DFT results

FeB-type titanium monosilicide, sheared by +4.5% between the [001] and [010] axes
functional: TM
electronic density of states near the Fermi level (within about 0.2 eV): 0.301 states/eV per atom

Ir$_{2}$AgCu$_{3}$Al$_{2}$ (R3m), -2% isotropic strain within the (0001) plane
functional: r2SCAN meta-GGA
lattice parameter a: 4.161 Å
unit cell dimension c: 20.81 Å
density ρ: 11.77 g/cm3
mean NN distance: 2.516 Å
min. Ag–1NN distance: 2.526 Å
maximum distance from Ag to its first-shell neighbors: 2.632 Å

IrCuN$_{4}$ (Cmmm)
functional: r2SCAN meta-GGA
cell volume per atom: 10.1 Å³/atom

InAl$_{5}$P$_{2}$As$_{4}$ (P3m1), at 1.5 gigapascals
functional: HSE06 hybrid DFT
change in cell volume: -1.855 %

C$_{12}$H$_{12}$N$_{2}$Se$_{2}$ (P$\bar{1}$)
functional: HSE06+D3
cell volume per atom: 10.9 Å³/atom

BeCdSiO$_{4}$ (I$\bar{4}$)
functional: DFT (PBEsol)
Θ$_{D}$ (elastic): 510.5 K

Lu$_{2}$In$_{2}$SeS$_{5}$ (Cm)
functional: PET-OMat-S+D3(BJ) (machine-learned potential)
polycrystalline shear modulus in the Voigt-Reuss-Hill approximation: 19.57 GPa
Hill-averaged Young's modulus: 50.35 GPa
ν$_{H}$: 0.286

Al$_{3}$P$_{2}$As (C2/m), C2/m configuration
functional: HSE06 hybrid DFT
calculated band gap: 0.00 eV